Simulation summary

r2SCAN+rVV10//rev-vdW-DF2 run on COOH* → CO2* + H* on the Al-terminated θ-CuAl2(001) surface (remark: not checked against measurements) finished: reaction energy (each species adsorbed separately) = -0.80 eV
optB88-vdW//r2SCAN+rVV10 run on Ge(100) (2×1) reconstructed surface with every dimer atom capped by one H, reaction Ge-H* + BuSH → Ge-SBu* + H2 (BuSH = butanethiol), supercell area of 1.28 nm² (remark: not checked against measurements) finished: reaction energy (from the separated reactants to the adsorbed products) = -0.93 eV, reaction energy (from the separated reactants to the separated products) = -0.86 eV, desorption energy of the gaseous product = 0.07 eV
RPBE//r2SCAN+rVV10 run on hydroxylated rutile SnO2(110), with 4.7 terminal OH and 4.7 bridging OH per nm², reaction O-H* + (O)2Sn(NMe2)2* → (O)3Sn(NMe2)* + HNMe2 (later ligand exchange; following O-H* + Sn(NMe2)4 → O-Sn(NMe2)3* + HNMe2 and then O-H* + O-Sn(NMe2)3* → (O)2Sn(NMe2)2* + HNMe2; the grafted Sn is bonded to two O of the surface), 1.29 nm² cell (remark: not checked against measurements; sensitive to the slab's thickness; the proton has already passed before the step; the starting fragment isn't quite the equation's) finished: reaction energy (to the separated products) = 1.03 eV, reaction energy (to the separated products, at the best site found) = 0.16 eV
r2SCAN+rVV10 run on porous organosilicate glass (SiCOH) with two methyl groups to three Si (modelled as Si27C18O45H54), reaction Si-CH3 + H2 → Si-H + CH4 of one molecule with one Si-CH3 bond, mean over 3 typical bonds (remark: this method missed its lab check on reaction energies; the glass is a bond-switching model) finished: reaction energy (from the free gas and the empty glass, with the by-product removed to the gas, negative if favourable) = -0.02 eV